Calculated properties

| Crystal | Space group | Case | Method | Result | expt. |
|---|---|---|---|---|---|
| beta-quartz SiO2 | - | under biaxial strain of -2% in the (11-20) plane | DFT-r2SCAN | lattice constant a 5.014 Å; lattice constant c 5.433 Å; density 2.481 g/cm³; mean distance to the nearest neighbour 1.601 Å; shortest distance from Si to its first shell of neighbours 1.599 Å; longest distance from Si to its first shell of neighbours 1.606 Å | unstrained SiO2 (high quartz (hexagonal), P6222): a = 5.01, c = 5.47 Å (high-temperature form); unstrained SiO2 (β-quartz, P6222): density = 2.53 g/cm³ (high-temperature form) |
| cubic CsPbBr3 | Pm-3m | - | DFT-PBEsol | lattice constant a 5.882 Å; density 4.732 g/cm³; mean distance to the nearest neighbour 3.184 Å; shortest distance from Cs to its first shell of neighbours 4.159 Å; longest distance from Cs to its first shell of neighbours 4.159 Å | a = 5.874 Å (perovskite, high-temperature form); CsPbBr3 (orthorhombic, Pnma): density = 4.87 g/cm³ (300 K) |
| SnGe6Pb | P3m1 | +1.5% biaxial strain in the (0001) plane | DFT (LDA) | lattice constant a 4.205 Å; lattice constant c 13.62 Å; density 6.063 g/cm³; mean distance to the nearest neighbour 2.520 Å; shortest distance from Sn to its first shell of neighbours 2.595 Å; longest distance from Sn to its first shell of neighbours 2.646 Å | - |
| Ca2AlTaO6 (calcium aluminum tantalum oxide) | I4/m | - | DFT (LDA) | lattice constant a 5.302 Å; lattice constant c 7.667 Å; density 5.918 g/cm³; mean distance to the nearest neighbour 1.991 Å; shortest distance from O to its first shell of neighbours 1.872 Å; longest distance from O to its first shell of neighbours 1.965 Å | - |